DFT results

BaY4Au5 (No. 123) by DFT (r2SCAN) → N(EF) with SOC 0.58 per eV per atom